First-principles data

compound & space group & functional & minimum distance from Cu to its nearest neighbors [angstrom] & maximum distance from Cu to its first-shell neighbors [angstrom] \\
\hline
CuTe2I & P21/c, No. 14 & r2SCAN+D3(BJ) & 2.538 & 2.637 \\
CuMn2BiSe4 & Cm, No. 8 & PBEsol & 2.390 & 2.430 \\